Q: What does HSE06 give for Au2IBr in P-421m?
A: The computed direct band gap is 2.44 eV.

Q: What does HSE06 give for K3ZnH5 in I4/mcm?
A: The computed direct band gap is 4.83 eV, the density is 1.97 g/cm³ and the E$_{hull}$ (compound itself excluded from the hull) is 0 meV per atom.

Task: estimate the HSE06 result for monoclinic Rb$_{3}$VO$_{8}$C in Cm, No. 8.
Answer: computed direct band gap 4.23 eV

Task: estimate the HSE06 result for rhombohedral PdCdF$_{6}$ in R$\bar{3}$, No. 148.
Answer: computed direct band gap 4.13 eV

Task: estimate the r2SCAN+rVV10 result for monoclinic Sm$_{4}$N$_{2}$S$_{3}$ in C2/m, No. 12 (remark: 4f levels left out).
Answer: computed direct band gap 1.53 eV

Q: What does PBE+D3 give for (POCl3)(Cl2) in Cm?
A: The computed direct band gap is 2.95 eV.

Q: What does HSE06 give for TcSe2O6 in Imm2?
A: The computed direct band gap is 2.40 eV.

Q: What does r2SCAN give for rhombohedral AlMgEuO$_{4}$ in R3m, No. 160?
A: The computed direct band gap is 0.62 eV.